amorphous InGaZnO4, O atom (bonded to 1 In, 1 Ga and 1 Zn; 3.12 Å from the defect) at an O vacancy (charge 0; the missing O was bonded to 1 In and 3 Zn; nearest metals Zn at 1.6 Å, In at 1.7 Å, Zn at 1.8 Å, Zn at 2.8 Å and Zn at 3.3 Å); LAK on r2SCAN geometries (remark: such values missed their lab check; a learned potential made the glass; includes a lasting rearrangement of the glass); ¹⁷O quadrupolar coupling constant C_Q: 3.14 MHz